Crystal; Symmetry; System; Method; Remark; Result; experiment
zinc blende beryllium telluride; -; -; hybrid DFT (HSE06); -; "calculated direct band gap 4.48 eV; calculated Eg^SOC 2.37 eV"; smallest direct gap 4.2 eV, band gap 2.8 eV (indirect)
La6Au2N; P21/c; -; DFT (r2SCAN); -; volume 29.8 Å3/atom; -
tantalum trialuminide (TaAl3); Pm-3m; -; DFT (r2SCAN); -; formation energy -0.19 eV/atom; TaAl3 (I4/mmm): formation enthalpy -26.1 kcal/mol (298 K)
AgScSe2; P-3m1; -; r2SCAN+rVV10; -; "crystal density 6.00 g/cm³; energy above the convex hull of competing phases -3 meV atom⁻¹; E_coh per atom 4.47 eV/atom"; AgScSe2 (orthorhombic, AgErSe2 type, P212121): density 5.33 g/cm³ (X-ray density)
Cd5TeS4; I-4; -; DFT (r2SCAN); -; formation energy -0.75 eV/atom; -
HgZn16Be15Te32; I-4m2; -; HSEsol; -; volume 25.2 Å3/atom; -
CaCl2-type platinum(IV) oxide; -; interstitial H; DFT (r2SCAN); -; "excess volume of the cell with one added H atom over the pristine cell 5.3 Å^3; change in total cell magnetisation on addition of one hydrogen atom 0.00 Bohr magnetons"; -
bismuth diselenide (BiSe2); C2/m; -; optB86b-vdW; -; exfoliation energy normalised by in-plane area 28.9 meV/Å²; -
potassium silver carbonate (KAgCO3); Ibca; -; DFT (r2SCAN); -; "crystal density 4.00 g/cm³; energy above the convex hull of competing phases -42 meV atom⁻¹; E_coh per atom 4.73 eV/atom"; KAgCO3 (phase not stated): density 3.769 g/cm³
Al7C3N3; P63mc; interstitial Cl; DFT (r2SCAN); -; "excess volume of the cell with one added Cl atom over the pristine cell 12.9 Å^3; change in total cell magnetisation on addition of one chlorine atom 0.00 Bohr magnetons"; -
oldhamite (calcium sulphide); -; (100) slab; r2SCAN+rVV10; -; valence band maximum below the vacuum level 5.08 eV; -
AgZn3InS5; P1; interstitial Li; a hydrogen-like model (on r2SCAN's band mass); a hydrogen-like estimate; "donor ionisation energy (EC − ED) 0.03 eV; depth of the defect's deepest level from the nearer band edge 0.03 eV"; -
In2SeS2; I41/amd; no spin; DFT (r2SCAN); -; "crystal density 4.83 g/cm³; E_coh per atom 3.37 eV/atom"; -
Mg2Ge2As3P (30-1) surface; C2; -; DFT (r2SCAN); on (30−1), nearest to As and Ge; "r2SCAN H2* dissociation barrier 0.57 eV; ΔE‡_diss from H2(g) (r²SCAN) 0.462 eV; DFT-r2SCAN transition-state energy for bond cleavage in H2 0.46 eV"; -
monoclinic CuF2; P21/c; -; DFT (r2SCAN); -; "crystal density 4.90 g/cm³; E_coh per atom 3.72 eV/atom"; density 4.85 g/cm³, cohesive energy 3.55 eV per atom (heats of formation)
TiZn2Ga (101) surface; P4/mmm; -; DFT (r2SCAN); -; surface formation energy 1.85 J m⁻²; -
Hf2Ni3Al5 (111) surface; Cmc21; nonmagnetic calculation; DFT (r2SCAN); -; surface formation energy 2.10 J m⁻²; -
Co2TiGa; Fm-3m; -; DFT (r2SCAN); -; "shear modulus 110 GPa; Young modulus 274 GPa"; -
CsAu3Si2; Pmmn; -; DFT (r2SCAN); -; magnetic moment per atom 0.00 Bohr magnetons per atom; -
Ag2HgSnTe3S; Cm; -; hybrid DFT (HSE06); -; "calculated direct band gap 0.53 eV; calculated Eg^SOC 0.37 eV"; -
LiCu4Au3; P4/mmm; -; DFT (r2SCAN); -; volume 14.0 Å3/atom; -
Y8C5 (31-1) surface; C2/m; -; DFT (r2SCAN); perhaps lowered by a distortion; surface formation energy 1.38 J m⁻²; -
Ti(CO3)2; P21/c; -; DFT (r2SCAN); -; "crystal density 2.67 g/cm³; energy above the convex hull of competing phases 47 meV atom⁻¹; E_coh per atom 6.08 eV/atom"; -
NFO (NiFe2O4); P4122; (110) slab; r2SCAN+U+rVV10; may be polar; surface formation energy 1.88 J m⁻²; -